Relaxed structures from a DFT study of the reaction N2H4(g) + H* → N2H3* + H2(g) (exchange with a surface group; the molecule's H atom bonds to the surface group's H atom, and the rest of the molecule stays on the surface) at a surface Ga atom on H-covered GaN(0001)

They can include metastable forms and reference structures, such as a clean host or a free molecule. Learned potentials proposed many of the starting structures, and made any amorphous part.

A slab (B3F9Ga48H22N50), relaxed in r2SCAN+rVV10 with the first 45 atoms held:
132
Lattice="11.0051 0 0 -5.5026 9.5307 0 0 0 27.5" pbc="T T F"
F 3.091 1.156 6
F 8.459 2.099 6
F -0.544 3.099 6
F -2.412 4.332 6
F 2.956 5.276 6
F 4.958 6.276 6
F 3.091 7.509 6
F -2.546 8.453 6
F -0.544 9.453 6
B 3.668 0 6.457
B -1.834 3.177 6.457
B 3.668 6.354 6.457
H 9.171 0 6.987
H 0.917 1.588 6.987
H 6.42 1.588 6.987
H 3.668 3.177 6.987
H 0.917 4.765 6.987
H 6.42 4.765 6.987
H -1.834 6.354 6.987
H -4.585 7.942 6.987
H 0.917 7.942 6.987
N 3.668 0 7.997
N 9.171 0 7.997
N 0.917 1.588 7.997
N 6.42 1.588 7.997
N -1.834 3.177 7.997
N 3.668 3.177 7.997
N 0.917 4.765 7.997
N 6.42 4.765 7.997
N -1.834 6.354 7.997
N 3.668 6.354 7.997
N -4.585 7.942 7.997
N 0.917 7.942 7.997
Ga 1.834 0 8.635
Ga 7.337 0 8.635
Ga -0.917 1.588 8.635
Ga 4.586 1.588 8.635
Ga 1.834 3.177 8.635
Ga 7.337 3.177 8.635
Ga -0.917 4.765 8.635
Ga 4.585 4.765 8.635
Ga -3.668 6.354 8.635
Ga 1.834 6.354 8.635
Ga -0.917 7.942 8.635
Ga 4.585 7.942 8.635
N 4.588 1.594 10.58
N 10.087 1.583 10.582
N 1.833 3.18 10.568
N 7.334 3.183 10.58
N -0.915 4.773 10.583
N 4.588 4.764 10.577
N -3.669 6.355 10.57
N 1.83 6.356 10.577
N -0.912 7.934 10.576
N 4.589 7.944 10.576
N -3.678 9.526 10.576
N 1.837 9.523 10.565
Ga 0.917 1.586 11.217
Ga 6.43 1.584 11.209
Ga -1.831 3.18 11.221
Ga 3.669 3.185 11.224
Ga 0.92 4.774 11.229
Ga 6.415 4.771 11.231
Ga -1.838 6.358 11.234
Ga 3.667 6.357 11.228
Ga 0.916 7.937 11.239
Ga 6.414 7.939 11.239
Ga -1.837 9.523 11.206
Ga 3.67 9.52 11.23
N 6.441 1.578 13.141
N 0.918 1.588 13.154
N -1.83 3.184 13.192
N 3.663 3.186 13.166
N 0.925 4.776 13.167
N 6.412 4.777 13.172
N -1.843 6.363 13.176
N 3.667 6.357 13.175
N 0.916 7.939 13.177
N 6.415 7.934 13.175
N -1.838 9.521 13.155
N 3.668 9.512 13.167
Ga 4.605 1.584 13.731
Ga 10.095 1.554 13.783
Ga 1.818 3.18 13.805
Ga 7.306 3.181 13.782
Ga -0.897 4.804 13.802
Ga 4.582 4.782 13.833
Ga -0.911 7.938 13.833
Ga -3.682 9.524 13.803
Ga 1.841 9.518 13.839
Ga 1.842 6.361 13.86
Ga 7.332 6.357 13.861
Ga 4.586 7.932 13.863
N 1.822 0.014 15.744
N 4.636 1.588 15.661
N 10.089 1.569 15.749
N 1.819 3.172 15.748
N 7.323 3.179 15.751
N 4.579 4.749 15.79
N -0.9 4.798 15.773
N 7.326 6.346 15.785
N 1.827 6.36 15.784
N 4.59 7.935 15.79
N -0.929 7.953 15.79
N 1.844 9.52 15.759
Ga -1.826 3.188 16.017
Ga 3.669 0.04 16.21
Ga 3.662 3.136 16.21
Ga 0.9 1.593 16.441
Ga 6.454 1.561 16.425
Ga 0.941 4.781 16.505
Ga 6.416 4.776 16.507
Ga -1.863 6.371 16.52
Ga 3.656 6.359 16.519
Ga 0.924 7.946 16.508
Ga 6.416 7.938 16.498
Ga 3.658 9.502 16.51
H 0.923 1.601 18.021
H 6.327 1.611 18.001
H 9.17 0.07 18.061
H 0.954 4.679 18.062
H 6.395 4.659 18.065
H 3.669 6.289 18.076
H -1.828 6.365 18.076
H -4.481 8.037 18.056
H 0.865 8.007 18.066
N 3.51 0.86 18.229
N 3.72 2.308 18.235
H 2.526 0.71 18.479
H 4.698 2.451 18.506
H 4.109 0.428 18.931
H 3.105 2.735 18.927

A slab (B3F9Ga48H22N50), relaxed in r2SCAN+rVV10 with the first 45 atoms held:
132
Lattice="11.0051 0 0 -5.5026 9.5307 0 0 0 27.5" pbc="T T F"
F 3.091 1.156 6
F 8.459 2.099 6
F -0.544 3.099 6
F -2.412 4.332 6
F 2.956 5.276 6
F 4.958 6.276 6
F 3.091 7.509 6
F -2.546 8.453 6
F -0.544 9.453 6
B 3.668 0 6.457
B -1.834 3.177 6.457
B 3.668 6.354 6.457
H 9.171 0 6.987
H 0.917 1.588 6.987
H 6.42 1.588 6.987
H 3.668 3.177 6.987
H 0.917 4.765 6.987
H 6.42 4.765 6.987
H -1.834 6.354 6.987
H -4.585 7.942 6.987
H 0.917 7.942 6.987
N 3.668 0 7.997
N 9.171 0 7.997
N 0.917 1.588 7.997
N 6.42 1.588 7.997
N -1.834 3.177 7.997
N 3.668 3.177 7.997
N 0.917 4.765 7.997
N 6.42 4.765 7.997
N -1.834 6.354 7.997
N 3.668 6.354 7.997
N -4.585 7.942 7.997
N 0.917 7.942 7.997
Ga 1.834 0 8.635
Ga 7.337 0 8.635
Ga -0.917 1.588 8.635
Ga 4.586 1.588 8.635
Ga 1.834 3.177 8.635
Ga 7.337 3.177 8.635
Ga -0.917 4.765 8.635
Ga 4.585 4.765 8.635
Ga -3.668 6.354 8.635
Ga 1.834 6.354 8.635
Ga -0.917 7.942 8.635
Ga 4.585 7.942 8.635
N 1.829 0 10.581
N -0.915 1.584 10.581
N 4.587 1.593 10.58
N 1.834 3.179 10.568
N 7.333 3.177 10.581
N -0.913 4.768 10.581
N 4.587 4.761 10.576
N -3.67 6.354 10.566
N 1.829 6.353 10.576
N -0.913 7.939 10.581
N 4.587 7.946 10.576
N 1.835 9.529 10.567
Ga 3.668 0.001 11.221
Ga 0.918 1.591 11.224
Ga 6.421 1.586 11.222
Ga -1.833 3.177 11.224
Ga 3.668 3.18 11.228
Ga 0.921 4.769 11.232
Ga 6.417 4.767 11.226
Ga -1.836 6.352 11.221
Ga 3.667 6.354 11.221
Ga 0.921 7.939 11.23
Ga 6.416 7.941 11.228
Ga 3.669 9.527 11.229
N 3.666 0.002 13.188
N 0.92 1.595 13.163
N 6.422 1.583 13.159
N -1.832 3.177 13.193
N 3.662 3.182 13.164
N 0.928 4.769 13.171
N 6.417 4.772 13.16
N -1.841 6.351 13.157
N 3.667 6.354 13.168
N 0.926 7.941 13.167
N 6.415 7.935 13.164
N 3.664 9.524 13.165
Ga 7.337 -0.001 13.844
Ga 4.598 1.617 13.796
Ga 10.101 1.558 13.801
Ga 1.835 3.18 13.848
Ga 7.306 3.18 13.795
Ga -0.897 4.792 13.8
Ga 4.586 4.765 13.821
Ga 1.838 6.357 13.841
Ga 7.335 6.353 13.84
Ga -0.902 7.916 13.789
Ga 4.584 7.94 13.827
Ga -3.701 9.528 13.797
N -0.917 7.918 15.745
N 1.808 0.002 15.764
N 7.335 0.004 15.758
N -0.905 1.566 15.768
N 4.599 1.606 15.763
N 1.832 3.177 15.764
N 7.316 3.174 15.758
N -0.903 4.787 15.767
N 4.593 4.753 15.75
N -3.666 6.353 15.754
N 1.829 6.364 15.787
N 4.59 7.949 15.761
Ga -1.832 3.176 16.031
Ga -1.836 9.529 16.026
Ga 3.676 6.35 16.322
Ga 0.93 1.612 16.517
Ga 6.435 1.567 16.513
Ga 3.655 3.185 16.479
Ga 0.936 4.759 16.498
Ga 6.423 4.781 16.477
Ga -1.863 6.355 16.509
Ga 6.421 7.922 16.481
Ga 0.915 7.965 16.485
Ga 3.65 9.516 16.487
H 3.678 3.214 18.043
H 6.404 4.776 18.037
H 6.398 7.91 18.045
H 0.816 8.006 18.036
H 3.658 9.491 18.049
H 0.915 1.582 18.068
H 6.422 1.603 18.063
H 0.943 4.779 18.06
H -1.829 6.362 18.059
N 3.889 6.204 18.363
H 3.96 5.208 18.586
H 4.806 6.586 18.601
H 2.044 6.396 19.078
H 2.906 7.763 19.109
N 2.957 6.77 19.331

A slab (B3F9Ga48H22N50), relaxed in r2SCAN+rVV10 with the first 45 atoms held:
132
Lattice="11.0051 0 0 -5.5026 9.5307 0 0 0 27.5" pbc="T T F"
F 3.091 1.156 6
F 8.459 2.099 6
F -0.544 3.099 6
F -2.412 4.332 6
F 2.956 5.276 6
F 4.958 6.276 6
F 3.091 7.509 6
F -2.546 8.453 6
F -0.544 9.453 6
B 3.668 0 6.457
B -1.834 3.177 6.457
B 3.668 6.354 6.457
H 9.171 0 6.987
H 0.917 1.588 6.987
H 6.42 1.588 6.987
H 3.668 3.177 6.987
H 0.917 4.765 6.987
H 6.42 4.765 6.987
H -1.834 6.354 6.987
H -4.585 7.942 6.987
H 0.917 7.942 6.987
N 3.668 0 7.997
N 9.171 0 7.997
N 0.917 1.588 7.997
N 6.42 1.588 7.997
N -1.834 3.177 7.997
N 3.668 3.177 7.997
N 0.917 4.765 7.997
N 6.42 4.765 7.997
N -1.834 6.354 7.997
N 3.668 6.354 7.997
N -4.585 7.942 7.997
N 0.917 7.942 7.997
Ga 1.834 0 8.635
Ga 7.337 0 8.635
Ga -0.917 1.588 8.635
Ga 4.586 1.588 8.635
Ga 1.834 3.177 8.635
Ga 7.337 3.177 8.635
Ga -0.917 4.765 8.635
Ga 4.585 4.765 8.635
Ga -3.668 6.354 8.635
Ga 1.834 6.354 8.635
Ga -0.917 7.942 8.635
Ga 4.585 7.942 8.635
N 1.83 0 10.576
N -0.914 1.584 10.58
N 4.588 1.592 10.576
N 1.835 3.176 10.565
N 7.332 3.176 10.58
N -0.916 4.77 10.581
N 4.587 4.762 10.58
N -3.667 6.355 10.567
N 1.83 6.357 10.581
N -0.914 7.938 10.576
N 4.588 7.946 10.581
N 1.833 9.529 10.568
Ga 9.168 -0.001 11.225
Ga 0.92 1.586 11.228
Ga 6.417 1.586 11.228
Ga -1.835 3.176 11.221
Ga 3.669 3.174 11.226
Ga 0.919 4.764 11.221
Ga 6.421 4.767 11.222
Ga -1.834 6.359 11.23
Ga 3.668 6.355 11.224
Ga -4.583 7.944 11.229
Ga 0.912 7.944 11.233
Ga -1.834 9.529 11.222
N 0.925 1.589 13.163
N 6.418 1.581 13.164
N 3.664 3.171 13.161
N 9.17 3.175 13.188
N 0.923 4.761 13.156
N 6.423 4.77 13.159
N -1.838 6.362 13.167
N 3.668 6.356 13.192
N -4.577 7.942 13.165
N 0.908 7.95 13.172
N -1.833 9.529 13.169
N 3.661 9.529 13.163
Ga 1.836 0 13.827
Ga 7.334 0 13.849
Ga -0.898 1.562 13.797
Ga 4.586 1.589 13.822
Ga 1.836 3.176 13.84
Ga 7.305 3.174 13.797
Ga 4.598 4.737 13.795
Ga -0.902 4.791 13.789
Ga -3.668 6.355 13.844
Ga 1.802 6.358 13.8
Ga -0.922 7.944 13.843
Ga 4.606 7.968 13.802
N -0.896 4.778 15.745
N 1.826 0.001 15.759
N 4.592 1.6 15.751
N 10.098 1.565 15.763
N 1.834 3.179 15.754
N 7.314 3.18 15.764
N 4.599 4.748 15.758
N 1.809 6.355 15.766
N 7.334 6.351 15.758
N -0.923 7.933 15.789
N 4.6 7.964 15.769
N 1.835 9.53 15.765
Ga -1.832 3.177 16.026
Ga 3.668 6.356 16.031
Ga 3.667 0.009 16.323
Ga 9.144 0 16.517
Ga 0.933 1.599 16.479
Ga 6.418 1.572 16.482
Ga 3.654 3.171 16.478
Ga 0.93 4.74 16.509
Ga 6.431 4.79 16.513
Ga -1.853 6.34 16.486
Ga -4.562 7.935 16.488
Ga 0.916 7.961 16.497
H 0.952 1.584 18.043
H 6.381 1.579 18.045
H 3.669 3.158 18.038
H -1.841 6.234 18.037
H 9.181 0.005 18.068
H 0.907 4.767 18.059
H 6.406 4.761 18.063
H -4.537 7.957 18.051
H 0.903 7.951 18.059
N 3.66 0.264 18.365
H 2.816 0.794 18.597
H 4.43 0.895 18.596
H -2.582 8.119 19.137
H -0.968 8.149 19.058
N -1.774 8.706 19.333

A slab (B3F9Ga48H20N50), relaxed in r2SCAN+rVV10 with the first 45 atoms held:
130
Lattice="11.0051 0 0 -5.5026 9.5307 0 0 0 27.5" pbc="T T F"
F 3.091 1.156 6
F 8.459 2.099 6
F -0.544 3.099 6
F -2.412 4.332 6
F 2.956 5.276 6
F 4.958 6.276 6
F 3.091 7.509 6
F -2.546 8.453 6
F -0.544 9.453 6
B 3.668 0 6.457
B -1.834 3.177 6.457
B 3.668 6.354 6.457
H 9.171 0 6.987
H 0.917 1.588 6.987
H 6.42 1.588 6.987
H 3.668 3.177 6.987
H 0.917 4.765 6.987
H 6.42 4.765 6.987
H -1.834 6.354 6.987
H -4.585 7.942 6.987
H 0.917 7.942 6.987
N 3.668 0 7.997
N 9.171 0 7.997
N 0.917 1.588 7.997
N 6.42 1.588 7.997
N -1.834 3.177 7.997
N 3.668 3.177 7.997
N 0.917 4.765 7.997
N 6.42 4.765 7.997
N -1.834 6.354 7.997
N 3.668 6.354 7.997
N -4.585 7.942 7.997
N 0.917 7.942 7.997
Ga 1.834 0 8.635
Ga 7.337 0 8.635
Ga -0.917 1.588 8.635
Ga 4.586 1.588 8.635
Ga 1.834 3.177 8.635
Ga 7.337 3.177 8.635
Ga -0.917 4.765 8.635
Ga 4.585 4.765 8.635
Ga -3.668 6.354 8.635
Ga 1.834 6.354 8.635
Ga -0.917 7.942 8.635
Ga 4.585 7.942 8.635
N -0.916 1.586 10.581
N 4.588 1.593 10.576
N 1.832 3.177 10.565
N 7.334 3.183 10.579
N -0.915 4.774 10.583
N 4.588 4.764 10.581
N -3.667 6.354 10.571
N 1.831 6.355 10.585
N -0.914 7.934 10.573
N 4.59 7.942 10.583
N -3.677 9.529 10.573
N 1.835 9.524 10.563
Ga 0.919 1.586 11.226
Ga 6.427 1.587 11.21
Ga -1.832 3.181 11.222
Ga 3.666 3.179 11.221
Ga 0.917 4.765 11.227
Ga 6.418 4.77 11.231
Ga -1.834 6.359 11.239
Ga 3.669 6.353 11.232
Ga -4.582 7.943 11.234
Ga 0.91 7.942 11.233
Ga -1.838 9.524 11.209
Ga 3.669 9.527 11.221
N 6.441 1.581 13.136
N -1.841 9.522 13.149
N 0.922 1.588 13.16
N -1.831 3.185 13.189
N 3.658 3.175 13.156
N 0.92 4.761 13.166
N 6.413 4.773 13.175
N 3.669 6.349 13.208
N -1.839 6.366 13.181
N -4.575 7.94 13.172
N 0.903 7.948 13.172
N 3.667 9.523 13.157
Ga 4.603 1.58 13.75
Ga 1.834 0.003 13.829
Ga 10.102 1.562 13.79
Ga 1.828 3.171 13.844
Ga 7.309 3.175 13.792
Ga 4.59 4.728 13.819
Ga -0.902 4.8 13.809
Ga 1.799 6.359 13.809
Ga 4.608 7.965 13.809
Ga 1.837 9.526 13.836
Ga -3.668 6.356 13.863
Ga -0.926 7.954 13.853
N 4.643 1.589 15.643
N 10.085 1.567 15.745
N 1.846 9.521 15.746
N 1.825 0.013 15.765
N 1.829 3.167 15.764
N 7.32 3.187 15.757
N 4.576 4.722 15.825
N -0.897 4.796 15.777
N 7.332 6.349 15.78
N 1.803 6.359 15.773
N -0.931 7.969 15.807
N 4.605 7.956 15.774
Ga -1.827 3.185 16.027
Ga 3.66 6.356 16.05
Ga 3.671 0.076 16.299
Ga 6.434 1.566 16.443
Ga 3.665 3.079 16.406
Ga 9.146 0 16.51
Ga 0.905 1.594 16.505
Ga 0.939 4.741 16.524
Ga 6.44 4.782 16.529
Ga -1.853 6.376 16.525
Ga -4.556 7.942 16.51
Ga 0.913 7.975 16.511
H 6.401 1.562 18.006
H 9.17 0.008 18.059
H 0.801 1.545 18.051
H 6.411 4.723 18.083
H 0.953 4.766 18.074
H -1.838 6.358 18.079
H -4.55 7.969 18.066
H 0.918 7.981 18.068
N 3.675 0.913 18.222
N 3.573 2.371 18.196
H 4.554 0.629 18.658
H 2.906 0.56 18.791
H 4.224 2.73 18.883
